Simulation summary

DFT-HSE06 gives Al2In4SbPAs4 in Cm a mass density of 4.950 g/cm³, an avg. NN distance rNN of 2.516 Å, a unit-cell parameter a of 7.353 Å, a length of lattice vector b of 12.71 Å, a cell length c of 7.351 Å and a conventional unit-cell parameter β of 109.5 degrees.

HSE06+D3 gives AlInS3 (aluminum indium sulfide) in R3m a mass density of 3.661 g/cm³, an avg. NN distance rNN of 2.402 Å, a unit-cell parameter a of 3.674 Å, a cell length c of 27.71 Å and a mean first-shell distance at the S site of 2.455 Å.

DFT-HSE06 predicts that Mg2PbHg4Se7 (magnesium lead mercury selenide) in R3m has a mass density of 6.399 g/cm³, an avg. NN distance rNN of 2.655 Å, a unit-cell parameter a of 4.346 Å, a cell length c of 76.68 Å and a mean first-shell distance at the Se site of 2.676 Å.

DFT-r2SCAN predicts that Hf4SnBN4 in I4/m has a mass density of 12.00 g/cm³, an avg. NN distance rNN of 2.240 Å, a unit-cell parameter a of 7.456 Å, a cell length c of 4.477 Å and an average distance from the Sn site to its 6 nearest neighbors of 2.403 Å.

DFT-r2SCAN gives intermetallic Pd3In4 in C2/m a mass density of 8.905 g/cm³, an avg. NN distance rNN of 2.729 Å, a unit-cell parameter a of 12.91 Å, a length of lattice vector b of 4.284 Å, a cell length c of 5.443 Å and a conventional unit-cell parameter β of 105.4 degrees.

DFT-r2SCAN predicts that Hg3Zn5S6Se2 in P3m1 has a mass density of 5.864 g/cm³, an avg. NN distance rNN of 2.408 Å, a unit-cell parameter a of 3.971 Å, a cell length c of 26.53 Å and an average distance from the Hg site to its 4 nearest neighbors of 2.563 Å.

DFT-PBEsol predicts that In2Au4SbBi in F222 has a mass density of 12.13 g/cm³ and an avg. NN distance rNN of 2.805 Å.

DFT-r2SCAN predicts that BaCaCo2O8 (barium calcium cobalt oxide) in C2 has a mass density of 4.272 g/cm³, an avg. NN distance rNN of 1.814 Å, a unit-cell parameter a of 6.838 Å, a length of lattice vector b of 9.505 Å, a cell length c of 5.376 Å and a conventional unit-cell parameter β of 109.7 degrees.